Calculated properties

We ran PBEsol+D3 on orthorhombic Br5CsInRb (Pmmm, #47) and found that its Hill shear modulus is 6.29 GPa, its E_Hill is 16.77 GPa, its maximum phonon frequency at Γ (simulation cell) is 201.1 1/cm, its Voigt-Reuss-Hill Poisson ratio ν_VRH is 0.334, its longitudinal wave speed cL in a polycrystal is 2.507 km/s and its transverse sound velocity vt of the polycrystalline aggregate is 1.250 km/s. We ran DFT-PBEsol on cubic PdPtTa6 (Pm-3, #200) and found that its Hill shear modulus is 98.69 GPa, its E_Hill is 259.7 GPa, its maximum phonon frequency at Γ (simulation cell) is 246.9 1/cm, its enthalpy of mixing ΔH_mix from the Pm-3n end members Ta3Pt and Ta3Pd is -2.637 meV atom⁻¹, its Voigt-Reuss-Hill Poisson ratio ν_VRH is 0.316 and its longitudinal wave speed cL in a polycrystal is 4.642 km/s. We ran PET-OMAD-S (machine-learned potential) on CaCu3PdZn2 (Fmm2) and found that its Hill shear modulus is 36.09 GPa, its E_Hill is 96.76 GPa, its maximum phonon frequency at Γ (simulation cell) is 263.4 1/cm, its enthalpy of mixing ΔH_mix from the I4/mmm end members CaCu4Zn2 and CaPd4Zn2 is -25.51 meV atom⁻¹, its Voigt-Reuss-Hill Poisson ratio ν_VRH is 0.341 and its longitudinal wave speed cL in a polycrystal is 4.447 km/s. When rhombohedral CoPt3Se6 (R-3, #148) is calculated with PET-OMat-S (machine-learned potential), the Hill shear modulus is 19.80 GPa, the E_Hill is 53.28 GPa, the C11 is 123.5 GPa, the C12 is 53.78 GPa, the C13 is 37.79 GPa and the C33 is 58.25 GPa. When orthorhombic Ba3CaSe3Te (Amm2, #38) is calculated with PET-MAD-S 1.6 (machine-learned potential), the Hill shear modulus is 23.68 GPa, the E_Hill is 59.17 GPa, the maximum phonon frequency at Γ (simulation cell) is 183.7 1/cm, the enthalpy of mixing ΔH_mix from the Cmmm end members Ba3CaSe4 and Ba3CaTe4 is 5.209 meV atom⁻¹, the Voigt-Reuss-Hill Poisson ratio ν_VRH is 0.249 and the longitudinal wave speed cL in a polycrystal is 3.853 km/s. When tetragonal BeMgPo2 (P-4m2, #115) is calculated with PET-MAD-S 1.6 (machine-learned potential), the Hill shear modulus is 17.89 GPa, the E_Hill is 46.26 GPa, the Voigt-Reuss-Hill Poisson ratio ν_VRH is 0.293, the longitudinal wave speed cL in a polycrystal is 3.160 km/s, the transverse sound velocity vt of the polycrystalline aggregate is 1.710 km/s and the θD^el is 181.6 K. When hexagonal AlMg2Pd (P63/mmc, #194) is calculated with PET-MAD-S 1.6 (machine-learned potential), the Hill shear modulus is 44.61 GPa, the E_Hill is 113.0 GPa, the C11 is 147.2 GPa, the C12 is 72.69 GPa, the C13 is 38.19 GPa and the C33 is 140.0 GPa. When orthorhombic B2NP (Pmn21, #31) is calculated with PET-MAD-S 1.6 (machine-learned potential), the Hill shear modulus is 191.6 GPa, the E_Hill is 447.5 GPa, the Voigt-Reuss-Hill Poisson ratio ν_VRH is 0.168, the estimated Vickers hardness (empirical correlation) is 28.94 GPa, the longitudinal wave speed cL in a polycrystal is 12.27 km/s and the transverse sound velocity vt of the polycrystalline aggregate is 7.756 km/s.